DFT results

At the HSE03 level, the (11-20) surface of hcp Au (space group P63/mmc) (5.7 Å film) (remark: doubtful) shows a N(E) within ~0.2 eV of E_F of 0.419 states/eV per atom.

According to HSE06 hybrid DFT, the (11-20) surface plane of MoMnP2 (space group #194) (6.4-Å-thick slab) has a N(E) within ~0.2 eV of E_F of 0.299 states/eV per atom, a near-E_F spin polarization of -8.87 % and a largest local magnetic moment (spin contribution) of 3.100 μ_B.

At the DFT-LDA level, the (1 1 0) surface plane of AlCo2Mo (space group #123) (7.6-Å-thick slab) shows a N(E) within ~0.2 eV of E_F of 1.025 states/eV per atom.

At the SOGGA level, the (11-20) surface of SrCaF2 (space group R-3m) (12.3 Å film) shows a N(E) within ~0.2 eV of E_F of 0.306 states/eV per atom.